Computed values

[HSE06] layered perovskite strontium pyroniobate (Cmc2_1), [001] axis strained uniaxially by -0.8%: theoretical energy gap = 4.13 eV [observed: unstrained Sr2Nb2O7 (layered perovskite, Cmc21): band gap 3.9 eV]
[BLYP] Ir2As3N (P2_1): electron band mass = 0.31 m_e
[PBE+U] Re4EuGe2 (Pnnm): E_f = -0.11 eV/atom
[r²SCAN+D3(BJ)] C5H5ClIN (P2_1/m), [001] axis strained uniaxially by -1.5% (remark: doubtful): electron band mass = 2.72 m_e
[r²SCAN+D3(BJ)] C4H9NO2Se (P-1) (remark: doubtful): electron band mass = 2.10 m_e
[MACE-MPA-0+D3(BJ) (machine-learned potential)] Hg2Zn5S7 (I-4m2) (remark: without LO-TO splitting): highest optical phonon frequency at Γ = 313 cm-1
[HSE06] chalcopyrite-type CuPN2, (001)-plane biaxial strain: +2.4%, cell clamped out of plane: theoretical energy gap = 3.44 eV
[BEEF-vdW] Zr3SSe2Te3 (P3m1): volume = 29.7 Å^3/atom
[r2SCAN] AsOF (Cc), under biaxial strain of +1% in the (100) plane: electron band mass = 0.88 m_e
[LDA] ScKTe2 (R-3m): elastic modulus C13 = 23.95 GPa, elastic modulus C33 = 61.80 GPa, elastic modulus C44 = 26.31 GPa, ν (Hill average) = 0.250, longitudinal wave velocity of the polycrystalline aggregate = 3.824 km s⁻¹, transverse acoustic velocity v_T in polycrystalline form = 2.209 km s⁻¹
[LDA] Sr2NaAuO4 (P4/mmm): volume = 14.0 Å^3/atom
[PBEsol] RuAc2NaSe6 (Fm-3m) (remark: not the ground state; without LO-TO splitting): highest optical phonon frequency at Γ = 328 cm-1